DFT results

| Formula | Symmetry | Case | Theory | Remark | Result | observed |
|---|---|---|---|---|---|---|
| AlTa | P$\bar{6}$m2 | - | rSCAN | - | ΔE$_f$ -0.2 eV/atom | AlTa (phase not stated): formation enthalpy = -19.2 kcal/mol (298 K) |
| ordered Ge$_{0.375}$Si$_{0.625}$ | Cmm2 | -0.8% uniaxial strain along [010] | GFN1-xTB (tight binding) | - | minimum optical phonon frequency ω$_{min}$ at the Γ point (imaginary modes negative) 71.81 cm⁻¹ | - |
| Sb2STe2 | - | sheet, +1.2% biaxial strain in its plane | r²SCAN | - | mean nearest-neighbor separation 2.687 Å; height difference Δz between the highest and lowest atoms 7.161 Å; shortest S–neighbor distance in the first coordination shell 2.450 Å; maximum first-shell S–neighbour separation r$_{max}$ 2.450 Å | - |
| Ni$_2$Co$_2$WSi$_7$ | R3m | +1% biaxial strain in the (0001) plane | GFN1-xTB (tight binding) | doubtful: it relaxed to a cell whose proportions differ from the given one's by over 8% | strain energy per atom 1.718 meV per atom; mean in-plane normal stress in the tension-positive convention 1.631 GPa | - |
| MgSnO2 | Pmm2 | Pmm2 order with 75% unlike pairs | MACE-MPA-0+D3(BJ) (machine-learned potential) | doubtful: it relaxed to a cell whose proportions differ from the given one's by over 8% | mean atomic volume 16 Å³ per atom | - |
| Sn$_2$Cu$_3$Ag$_3$ | Pm | - | PET-OMat-S (machine-learned potential) | - | ΔE$_f$ 0.0 eV/atom | - |
| PbF2 | P212121 | on the lattice of SnF2 | GGA-PBEsol | - | calculated direct band gap 4.186 eV | unstrained PbF2 (CaF2 type, Fm-3m): band gap = 5.0 eV (approximate) |
| TaSrO$_2$Se | P4/mmm | - | LDA | - | density ρ 7.569 g/cm³; mean nearest-neighbor separation 2.294 Å; cell parameter a 4.045 Å; cell parameter along the c axis 5.089 Å; mean Ta-site bond distance (CN = 4) 2.022 Å | - |
| NbGeO$_4$ | Cmmm | - | LDA | - | DOS within ~0.2 eV of E$_F$ 0.256 states/eV per atom | - |
| Cu$_3$Ag$_2$ | R$\bar{3}$m | +1.12% shear strain between [1-100] and [0001] | GGA-PBEsol | - | DOS within ~0.2 eV of E$_F$ 0.283 states/eV per atom; strain energy per atom 0.212 meV per atom; shear stress 0.417 GPa | - |
| Sn$_2$Mn | I4/mcm | -2.25% biaxial strain in the (100) plane | LAK | - | magnetic moment per atom 0.8 μ_B/atom | - |
| GeSi2 | I-4m2 | +0.5% biaxial strain in the (001) plane | HSE | - | calculated direct band gap 1.103 eV | - |
| PtHfS$_4$ | P2/m | - | PBE+D3(BJ) | - | calculated E$_{gap}$ 0.7 eV | - |
| PbSrSn2O6 | Fm-3m | - | GGA-PBE | without LO-TO splitting | highest phonon wavenumber at q = 0 (without LO–TO splitting) 766 cm⁻¹ | - |
| Bi$_2$Na$_3$ | C2/c | -2.4% uniaxial strain along [100] | GGA-PBEsol | - | cell parameter a 8.287 Å; unit cell dimension b 8.903 Å; cell parameter along the c axis 8.245 Å; density ρ 5.469 g/cm³; mean nearest-neighbor separation 3.174 Å; shortest Na–neighbor distance in the first coordination shell 3.248 Å | - |
| ordered Sc$_{0.5}$In$_{0.5}$N | P4/mmm | +3.38% shear strain between [100] and [001] | WC | - | strain energy per atom 5.512 meV per atom; shear stress 4.362 GPa | - |
| TaTe$_2$ | - | 2D sheet | r²SCAN | - | electron work function 4.5 eV | - |
| tetragonal TiPbO$_3$ | - | at 8 GPa | HSE | - | calculated E$_{gap}$ 2.8 eV | - |
| Mg3ZnO4 | I4/mmm | - | GGA-PBE | - | density ρ 4.309 g/cm³; mean nearest-neighbor separation 2.126 Å; cell parameter a 4.271 Å; cell parameter along the c axis 17.10 Å | - |
| ferroelectric NbLiO$_3$ | - | -1.5% biaxial strain in the (0001) plane | MACE-MPA-0 (machine-learned potential) | - | strain energy per atom 3.272 meV per atom; mean in-plane normal stress in the tension-positive convention -3.194 GPa | - |
| LaB$_2$ | I4/mmm | - | PBE+D3(BJ) | - | mean atomic volume 19 Å³ per atom | - |
| ordered Ge$_{0.5}$Si$_{0.5}$O$_2$ | Cmmm | on the lattice of SnSiO4 | GGA-PBE | - | calculated direct band gap 1.121 eV | - |
| ordered TiTa$_{0.5}$Nb$_{1.5}$N$_3$ | Cm | -2.4% biaxial strain in the (100) plane | GGA-PBE | - | maximum first-shell Ta–neighbour separation r$_{max}$ 2.173 Å; strain along the (100) plane normal 1.040 % | - |
| Ru$_2$NbTi | Fm$\bar{3}$m | - | GGA-PBE | doubtful | DOS within ~0.2 eV of E$_F$ 0.870 states/eV per atom | - |